Simulation summary

Na5W14O44 (P-1) was studied in r²SCAN, where its theoretical density equals 6.62 g/cm^3, its formation energy with respect to competing phases equals 11 meV/atom, its cohesive energy of the solid equals 6.16 eV atom⁻¹ and its density of states at the Fermi level equals 0.15 per eV per atom.